First-principles data

Compound & Space group & System & Method & Remark & Work function [eV] \\
\hline
V$_{3}$CoNi$_{2}$(110) surface & P4/mmm, no. 123 & film thickness 8.9 Å & DFT-HSE06 & - & 4.31 \\
VSnO4 & I41md & (110) surface, 13.9 Å film & DFT-r2SCAN & - & 5.62 \\
HfSn4SSe9 & - & Cl substituting for Se (site 2 of 9) in a sheet, 1 in 18 & mBEEF & doubtful & 5.47 \\
La$_{2}$RuSi(11-20) surface & R3m, no. 160 & film thickness 8.4 Å & DFT-HSE06 & - & 3.01 \\
Fe$_{2}$Pt$_{3}$(100) surface & Fdd2, no. 43 & film thickness 4.6 Å & DFT-HSE06 & - & 5.26 \\
HfTe$_{4}$(110) surface & P4/mcc, no. 124 & film thickness 9.2 Å & DFT-PBEsol & - & 4.73 \\
Co$_{3}$Zn$_{2}$Ge$_{2}$(0001) surface & R-3m, no. 166 & film thickness 6.4 Å & DFT-HSE06 & - & 3.70 \\
BaAu$_{3}$Ge & - & thin film exposing the (100) face, thickness: approx. 12 Å, indexing: ordered cell & rev-vdW-DF2 & - & 4.02 \\
Hf2TiTe6 & - & sheet & DFT-PBEsol & - & 4.82 \\
Au$_{4}$Al$_{3}$(110) surface & I4/mmm, no. 139 & film thickness 4.9 Å & DFT-r2SCAN & - & 4.73 \\
ZrTi$_{2}$Se$_{6}$ & C2/m, no. 12 & 2D sheet, 1-layer slab & vdW-DF3-opt1 & - & 5.50 \\
SrMgAgSn$_{2}$(100) surface & I-4m2, no. 119 & film thickness 9.2 Å & r²SCAN+D3(BJ) & - & 3.61 \\
Ti$_{5}$VGa$_{6}$(001) surface & Immm, no. 71 & film thickness 11.7 Å & DFT-r2SCAN & - & 4.07 \\
ZnSnSbBi(11-20) surface & R3m, no. 160 & film thickness 9.1 Å & EV93 & - & 3.90 \\
TiRuRhZn & - & thin film exposing the (110) face, thickness ≈ 8 Å, Pd substituted for the outermost Rh & vdW-DF-cx & - & 4.23 \\
YFe$_{2}$Ge$_{2}$(100) surface & I4/mmm, no. 139 & film thickness 3.9 Å & DFT-r2SCAN & doubtful & 4.24 \\